compound	system	theory	remark	lasting energy change (of the relaxed slab and whatever left it, at rest, over the untouched slab and the free projectile) [eV]
initially bare Si(100), with buckled dimers (p(2×2)), after adding 13.5 F per nm²	one impact of a neutral 50 eV Ar atom, incident at 30° from the normal, on a line that passes 1.53 Å from F 1.0 Å above the top and 1.74 Å from F 0.9 Å above the top, slab at 0 K	r²SCAN+rVV10 on r²SCAN geometries	not checked against measurements; a longer run might end differently; one trajectory, not a mean	5.75